Formula, Symmetry, System, Theory, Result, observed
spinel MnO2, -, -, GGA-PBEsol, lattice constant a 8.020 Å; density 4.477 g/cm³; mean distance to the nearest neighbour 1.900 Å; shortest distance from Mn to its first shell of neighbours 1.900 Å; longest distance from Mn to its first shell of neighbours 1.900 Å, "a = 8.029 Å (spinel (λ)); MnO2 (pyrolusite, P42/mnm): density = 5.06 g/cm³ (single crystal)"
ZrRe2O8, -, sheet, GGA-PBEsol, lattice constant a 5.892 Å, -
Ge15Si, Pm, at 1 GPa, GGA-PBEsol, lattice constant a 6.887 Å; lattice constant b 3.989 Å; lattice constant c 13.06 Å; density 5.171 g/cm³; mean distance to the nearest neighbour 2.434 Å; shortest distance from Si to its first shell of neighbours 2.406 Å, -
CaFeOS, Cmc21, at 2 GPa, GGA-PBE, lattice constant a 3.721 Å; lattice constant b 6.463 Å; lattice constant c 10.93 Å; density 3.637 g/cm³; mean distance to the nearest neighbour 2.066 Å; shortest distance from S to its first shell of neighbours 2.250 Å, -
Co5Pd2, C2/m, +3% biaxial strain in the (100) plane, GGA-PBEsol, lattice constant a 8.241 Å; lattice constant b 2.657 Å; lattice constant c 7.798 Å; density 9.905 g/cm³; mean distance to the nearest neighbour 2.471 Å; shortest distance from Co to its first shell of neighbours 2.419 Å, -
IrCoPt2O6, Cmmm, -, PBE+U, lattice constant a 7.137 Å; lattice constant b 10.14 Å; lattice constant c 3.178 Å, -
GaInN2, P-4m2, at 1.5 GPa, r²SCAN, lattice constant a 3.334 Å; lattice constant c 4.782 Å; density 6.640 g/cm³; mean distance to the nearest neighbour 2.013 Å; mean distance from the N site to its 4 nearest neighbours 2.055 Å, -
LaAgO3, R-3c, started as R-3c, r²SCAN, lattice constant a 5.879 Å; lattice constant c 13.50 Å; density 7.268 g/cm³; mean distance to the nearest neighbour 2.165 Å; shortest distance from Ag to another atom 2.112 Å, -
Si7C6Ge, R3m, at 2 GPa, rev-vdW-DF2, lattice constant a 3.058 Å; lattice constant c 60.76 Å; density 3.454 g/cm³; mean distance to the nearest neighbour 1.923 Å; shortest distance from Si to its first shell of neighbours 1.874 Å; longest distance from Si to its first shell of neighbours 1.907 Å, -
In2GaAl5N8, P3m1, +0.8% biaxial strain in the (0001) plane, GGA-PBE, lattice constant a 3.267 Å; lattice constant c 21.10 Å; density 4.650 g/cm³; mean distance to the nearest neighbour 1.937 Å; shortest distance from Ga to its first shell of neighbours 1.951 Å; longest distance from Ga to its first shell of neighbours 1.990 Å, -
YScGa2N4, Cm, at 9 GPa, GGA-PBE, lattice constant a 10.39 Å; lattice constant b 3.120 Å; lattice constant c 5.560 Å; density 6.114 g/cm³; mean distance to the nearest neighbour 2.107 Å; shortest distance from N to its first shell of neighbours 2.017 Å, -
W3Mn, R-3m, -, DFT-LDA, lattice constant a 8.616 Å; lattice constant c 2.664 Å; density 17.64 g/cm³; mean distance to the nearest neighbour 2.641 Å, -